Calculated properties

Within HSE06+D3(BJ), interstitial H near the interface of amorphous Al2O3 on monolayer MoS2 (0.3 Å into the monolayer MoS2 from interface 2, bonded to 1 O at charge +1, bonded to 1 S at charge -1) (remark: one site in one model; this method missed its lab check) is found to have an isotropic Mo-95 hyperfine coupling of the atom with the most spin (charge state 0) of 43.8 MHz.
Within HSE06+D3(BJ), an S vacancy near the interface of an amorphous HfO<sub>2</sub> layer on a MoS<sub>2</sub> monolayer (depth 1.5 Å in the MoS<sub>2</sub> monolayer from interface 1, 3 Mo neighbours) (remark: one site in one model; a broken-symmetry spin state; this method missed its lab check) is found to have an isotropic Mo-95 hyperfine coupling of the atom with the most spin (charge state -1) of 38.5 MHz.
an S vacancy with added F near the interface of amorphous SiO<sub>2</sub> on monolayer MoS<sub>2</sub> (interface 1, 1.5 Å deep in the monolayer MoS<sub>2</sub>) was studied in HSE06+D3(BJ) (remark: one site in one model; this method missed its lab check), where its isotropic Mo-95 hyperfine coupling of the atom with the most spin (charge state 0) equals 58.0 MHz.